DFT results

At the HSE level, the Ta5W(110) surface [P4/mmm, No. 123] (9.2 Å thick film) shows an electron work function of 4.9 eV.